Simulation summary

Ru(0001)-(2×2)-O (hcp hollow, 1/4 ML), band of the umbrella of CH3 bonded to three Ru (one mode per cell) at the reacting site after the step AlMe3 → AlMe2* + Me*, 1.0 nm² per periodic cell by rev-vdW-DF2 (remark: such values missed their lab check in r2SCAN+rVV10; the product may have lower forms) -> harmonic wavenumber 1238 cm-1
c-Si, indium-gold pair (In_Si–Au_Si), charge -1, spin 1/2, about Cs symmetry, nucleus: Si with 4 Si at 2.32 to 2.36 Å, 4.7 Å from the atom with the most spin, mean of 2 alike by HSE06 -> Voronoi spin population of the atom 0.016 electrons, atomic s spin population ρ_s (PAW sphere) 0.002 electrons, atomic p spin population ρ_p (PAW sphere) 0.007 electrons
ordered AlSb0.75As0.25 [P-43m], iron in an interstitial position (Fe_i), atomically ordered alloy by HSE06 (remark: a lower state may be missing; this method missed its lab check) -> q_max (stable charge states) 1 e, lowest thermodynamically stable charge state 0.00 e
H2O/Mo(321) with 1.2 preadsorbed C6H5C2H5 per nm², 1.67 nm² cell, PhEt: ethylbenzene by r2SCAN+rVV10//rev-vdW-DF2 (remark: the same calculation in rev-vdW-DF2 missed its lab check on clean surfaces; the clean surface's cell may differ in width) -> adsorption energy penalty vs. the clean surface (positive = weaker binding) 0.05 eV
corundum (Al2O3), nickel in an interstitial position (Ni_i), spin magnetic moments of 1 and 2 μB in charge states +3 and +2, respectively by DD-r2SCAN (remark: the carrier changes its orbital on the way; from an extrapolated curve; such barriers missed their lab check, and real ones can be far lower) -> hole capture barrier E_b (classical, CCD, initial charge state q = +2) 0.03 eV
amorphous Ga-Zn oxide (Ga:Zn = 2:1), O atom (neighbours Ga at 1.84 Å (which has 4 O), Ga at 1.85 Å (4 O), Ga at 2.10 Å (4 O); 2.41 Å from the defect) at interstitial H (charge -1; as H on metal; nearest metals Ga at 1.6 Å, Zn at 1.8 Å, Ga at 2.9 Å, Ga at 3.2 Å and Zn at 3.2 Å) by HSE06 on r2SCAN geometries (remark: such values missed their lab check; a learned potential made the glass; usually not the lowest form at this charge) -> oxygen-17 quadrupolar coupling C_Q 6.46 MHz, quadrupole asymmetry parameter η 0.66
low quartz (SiO2), tin-fluorine pair (Sn_Si–F_O), charge 0, C1 symmetry, local vibrational mode: the only one, mainly a stretch of Si-F, in a phonon gap by r²SCAN (remark: its lab check passed, but had no case like this) -> Δω_harm (²⁸Si→³⁰Si, one Si at 1.58 Å from defect F) -13.4 cm-1
HfSiO4 [I4_1/amd], nickel on the hafnium site (Ni_Hf), charge -2, spin 1, about C2v symmetry, nucleus: Si with 4 O at 1.61 to 1.64 Å, 3.45 Å from the atom with the most spin, mean of 2 alike by HSE06 -> Voronoi spin population of the atom 0.002 electrons, atomic s spin population ρ_s (PAW sphere) 0.001 electrons, atomic p spin population ρ_p (PAW sphere) 0.001 electrons, atomic d spin population ρ_d (PAW sphere) 0.001 electrons
adlayer of N(CH3)2 on Al/Cu-terminated η2-CuAl(001) (axes b < c < a), slab cell with a surface area of 1.23 nm² by rev-vdW-DF2 (remark: the surface itself rearranges) -> work function at a coverage of 2.4 per nm² 3.12 eV, layer-averaged Bader charge of the adsorbates at a surface density of 2.4 nm⁻² -0.91 e, work function at a coverage of 3.2 per nm² 3.49 eV, layer-averaged Bader charge of the adsorbates at a surface density of 3.2 nm⁻² -0.84 e, work function at a coverage of 4.1 per nm² 3.38 eV, layer-averaged Bader charge of the adsorbates at a surface density of 4.1 nm⁻² -0.82 e
h-BN [P6_3/mmc], silicon-boron pair (Si_B–B_N), at the measured lattice, charge 0, spin 1/2, about Cs symmetry, nucleus: B with 2 B at 1.61 Å and 1 Si at 1.76 Å, part of the defect and with the most spin by HSE06 (remark: in a test radical the isotropic part was over 25% off the all-electron value) -> principal ¹¹B hyperfine coupling constant of smallest magnitude 219 MHz, intermediate-magnitude principal value of the ¹¹B hyperfine tensor 220 MHz, boron-11 HFC principal value (largest in magnitude) 288 MHz, core spin-polarisation contribution to the ¹¹B Fermi contact term -23.6 MHz
clean (110)-oriented InP surface, F atom (in F5W; bonded to W; F-W 1.90 Å; one of 4 alike) of the adsorbed product of the step WF6 → WF5* + F*, adsorbate coverage of 0.68 per nm² by HSE06 ΔSCF on r2SCAN+rVV10 geometries (remark: not checked against measurements; the product may have lower forms; less sure, as electrons probably drifted into a level that the hole pulls down) -> chemical shift ΔE_b of the fluorine 1s binding energy relative to fluorine bonded to tungsten in WF6 vapour -3.19 eV
Fe [Im-3m], (110)[001] shear loading, all other σ_ij = 0 by GGA-PBEsol (remark: past the first instability in PBEsol) -> volume strain ε_V under 24.5% applied shear strain 4.3 %, volume strain ε_V under 28% applied shear strain 5.1 %, volume strain ε_V under 31.5% applied shear strain 6.0 %, volume strain ε_V under 35% applied shear strain 6.8 %
an N dangling bond (backed by two Si) near the interface of SiO2 on Si3N4, 2.8 Å into the amorphous Si3N4 from interface 2, total charge 0, reaction: N-H → bare N + H on a nearby anion by HSE06 + transition-state theory with a kT/h prefactor (remark: one path at one site in one model; not checked against measurements) -> log10(k_forward [s⁻¹]), ZPE included, at 125 °C -5.3, log10(k_forward [s⁻¹]), ZPE included, at 400 °C 2.4
2H-MoS2 (P63/mmc) with As on 1.56% of the S sites (5.8×10²⁰ cm⁻³), bulk layered crystal, periodic array of neutral dopants, at the undoped r2SCAN+rVV10 lattice, no spin-orbit coupling by TASK on r2SCAN+rVV10 geometries (remark: the same calculation in HSE06 missed its lab check) -> hole Drude effective mass 0.846 mₑ, ħω_p 0.969 eV
single magnesium atom on the (110) face of copper by transition-state theory on RPBE with r2SCAN+rVV10's prefactor (remark: the same calculation in r2SCAN+rVV10 missed its lab check on barriers) -> k_hop per path along the easiest direction (T = 25 °C) 2e+10 s⁻¹, k_hop per path along the easiest direction (T = 100 °C) 5.3e+10 s⁻¹
bare germanium (100) with p(2×2) dimer buckling, one impact of a neutral 25 eV Ar atom, normal incidence, aimed 0.1 Å from the topmost Ge atom, impact parameters 0.10 Å to top-layer Ge and 1.87 Å to Ge lying 1.6 Å below the top, slab temperature 0 K by r2SCAN molecular dynamics (remark: the slab is thin for this impact; one trajectory, not a mean) -> final kinetic energy of the remaining atoms after 509 fs 4.81 eV, increase in potential energy at the end of the 509 fs run 9.79 eV, total energy absorbed by the damping that represents the bulk at the final time of 509 fs 8.48 eV
a-TiO2, reaction Ti-O + CH3OH → Ti-OCH3 + H-O of one molecule with one Ti-O bond, pre-reaction complex at one 2.08 Å bond chosen for a low-energy transition state, attacked Ti bonded to 5 O, leaving O bonded to 2 Ti, Ti–O–Ti angle 143° by r2SCAN+rVV10 (remark: a learned potential made the glass) -> net Bader charge of the titanium atom under attack 2.33 e, Bader charge on the leaving O atom -1.06 e, net Bader charge on the reacting molecule's O -1.21 e, AIM charge on the hydrogen atom being transferred 0.65 e
bare β-Si3N4(0001), C atom (bonded to 3 H and Si; one of 2 alike) of intact adsorbed SiMe2(NMe2)2, coverage 0.67 per nm² by HSE06 ΔSCF on r2SCAN+rVV10 geometries (remark: its lab check passed, but had no case like this; the surface is metastable, as it has a lower form; at best metastable, as a reacted form is lower) -> BE(C 1s) relative to E_vac of the surface prior to adsorption (single-line experimental calibration) 290.34 eV
bare GaSb(110), reaction Si (adatom) + Ga (top layer) → Si (top layer) + Ga (adatom) (incorporation of an adatom), in-plane supercell area 1.58 nm² by HSE06-D3(BJ)//r2SCAN+rVV10 (remark: not checked against measurements) -> reaction energy for incorporation (negative = exothermic) -0.71 eV
oxygen interstitial defect in amorphous In-Ga-Zn oxide of metal composition In:Ga:Zn = 2:3:1, site stable as a peroxide at charge 0, O coordinated by Ga (1.90 Å) and In (2.16 Å), its partner O by Ga (1.94 Å) and Zn (2.18 Å) by HISS (remark: a learned potential made the glass; not checked against measurements, and a related check on crystals missed; a single hole may be bound too weakly; one site in one model; includes a lasting rearrangement of the glass) -> charge-state transition level (0/1-) under the CBM 1.21 eV, charge-state transition level (1-/2-) under the CBM 2.38 eV, charge-state transition level (0/1-) referenced to the VBM 2.36 eV, charge-state transition level (1-/2-) referenced to the VBM 1.19 eV
cubic Y2O3 [Ia-3], zinc on the yttrium site (Zn_Y), charge +1, spin 1, on the Y site with 6 O at a mean 2.28 Å, about C2 symmetry, nucleus: Y with 6 O at 2.24 to 2.33 Å, 2.26 Å from the atom with the most spin, mean of 2 alike by HSE06 (remark: a lower, rearranged state exists; the isotropic part lacks core polarization) -> ⁸⁹Y isotropic hyperfine coupling constant 4.17 MHz, A_dip(⁸⁹Y) (A∥ = A_iso + 2A_dip) 0.08 MHz
reaction cyclo[C(CHCH)CHCHCHCH]* → CHCHCHCHCCHCH* on Ni/Si-terminated NiSi(010) (axes b < a < c) by RPBE//rev-vdW-DF2 (remark: not checked against measurements) -> reaction energy E_rxn, non-interacting separate adsorbates -0.05 eV
W [Im-3m], kink in the [-111]-oriented step on the (211) surface, unreconstructed, from vicinal (15 5 8), kink spacing 8.2 Å, terrace width 10.7 Å, averaged over W atoms with coordination number 12 (cutoff 3.28 Å) by GGA-PBEsol -> atomic shift from the bulk-truncated position perpendicular to the vicinal plane (positive toward the vacuum) 0.04 Å, mean signed deviation of bond lengths from their bulk values -0.5 %, ε_d − E_F (occupied states only) -2.68 eV
2H-AlN, hydrogen-zirconium pair (H_i–Zr_Al), charge +1, spin 1/2, about Cs symmetry, nucleus: H with 2 Al at 2.01 Å, 4 N at 2.04 to 2.29 Å and 1 Zr at 2.09 Å, part of the defect and with the most spin by HSE06 (remark: this charge is never the stable one) -> ¹H HFC A_xx (principal value of smallest magnitude) 1025 MHz, ¹H hyperfine parameter A_2 (principal values ordered by magnitude) 1025 MHz, strongest principal component of the ¹H hyperfine interaction 1037 MHz
PtSSe/HfS2 heterobilayer (PtSSe on top, ordered S-Pt-Se from the bottom) under interlayer sliding from AbC AcB to AbC BaC stacking, bottom-up stacking notation, uppercase anions, strained into a commensurate 1×1 cell by r2SCAN+rVV10 (remark: not checked against measurements) -> interlayer adhesion energy in AbC AcB stacking 17.93 meV/Å², E_b for sliding out of AbC AcB stacking 20.24 meV per unit cell, interlayer sliding barrier per area (AbC AcB start) 1.787 meV/Å², E_b for sliding out of AbC BaC stacking 11.14 meV per unit cell, ideal interlayer shear strength for sliding from AbC AcB stacking 389 MPa
Mo3Si [Pm-3n], gold on the silicon site (Au_Si), chemical potentials bounded by the elemental phases or spontaneous vacancy formation, competing compounds not considered by optB86b-vdW on r2SCAN geometries (remark: not checked against measurements) -> heat of solution of bulk gold at the Mo-rich limit 0.58 eV, heat of solution of bulk gold at the Si-rich limit 1.81 eV
gas-phase reaction [AlCl2(OAc)]2 → 2 AlCl2(OAc) by a collision-limit estimate on CCSD(T)//PBE0-D3(BJ) (remark: not checked against measurements) -> upper-limit estimate of log10(k_∞ / s⁻¹) at T = 200 °C 3.1, upper-limit estimate of log10(k_∞ / s⁻¹) at T = 300 °C 6.0, upper-limit estimate of log10(k_∞ / s⁻¹) at T = 400 °C 8.0
amorphous Na2Si2O5, reaction Si-O + HF → Si-F + H-O of one molecule with one Si-O bond, at one 1.67 Å bond picked as typical, with the attacked Si bonded to 4 O, and the leaving O to 2 Si at an angle of 128° to the bond by r2SCAN+rVV10 (remark: a learned potential made the glass; other bonds change too) -> change in zero-point energy on forming the prereaction complex from the gas-phase molecule and the empty glass 0.05 eV, zero-point contribution to the energy of reaction (referenced to the isolated molecule and pristine glass) 0.11 eV
ordered AlSb0.5As0.5 [P-4m2], nickel in an interstitial position (Ni_i), atomically ordered alloy by r2SCAN+rVV10 with HSE06 band edges (remark: a lower state may be missing; spin-orbit coupling matters here, and is left out; less sure for a partly filled d or f shell) -> charge-state transition level (1+/0) referenced to the VBM 0.31 eV, charge-state transition level (1+/0) under the CBM 1.02 eV
non-crystalline Ga-Zn oxide of metal composition Ga:Zn = 1:1, O atom (neighbours Ga at 1.89 Å (which has 4 O), Ga at 1.90 Å (4 O), Ga at 1.99 Å (4 O), Zn at 2.48 Å (4 O); 2.62 Å from the defect) at an O vacancy (charge +2; the missing O was bonded to 1 Ga and 3 Zn; nearest metals Ga at 2.2 Å, Zn at 2.7 Å, Zn at 2.8 Å, Zn at 2.8 Å and Zn at 3.1 Å) by r²SCAN (remark: such values missed their lab check; a learned potential made the glass; includes a lasting rearrangement of the glass) -> oxygen-17 quadrupolar coupling C_Q 3.12 MHz, quadrupole asymmetry parameter η 0.37
reaction Ni(CH3C(CH2)CH3)Cl* → NiCl* + CH3C(CH2)CH3* on Al-terminated Ni2Al3(10-11) by harmonic transition-state theory on r2SCAN+rVV10//rev-vdW-DF2 (remark: the same calculation in rev-vdW-DF2 missed its lab check on barriers) -> decadic logarithm of the forward rate coefficient in s⁻¹ at 200 °C 5.0, decadic logarithm of the forward rate coefficient in s⁻¹ at 300 °C 6.6, decadic logarithm of the forward rate coefficient in s⁻¹ at 400 °C 7.7, log10(k_rev/s⁻¹) at 300 °C, per site at unit coverages 4.6
C [Fd-3m], Be on C's site next to Sn on C's site, charge -1, spin 1/2, about C3v symmetry, nucleus: C with 4 C at 1.54 to 1.57 Å, 2.4 Å from the atom with the most spin, mean of 3 alike by HSE06 -> A_iso(¹³C) 20.1 MHz, dipolar part of the ¹³C hyperfine interaction, (A∥ − A_iso)/2 0.82 MHz, Voronoi spin population of the atom 0.010 electrons, atomic s spin population ρ_s (PAW sphere) 0.003 electrons, atomic p spin population ρ_p (PAW sphere) 0.003 electrons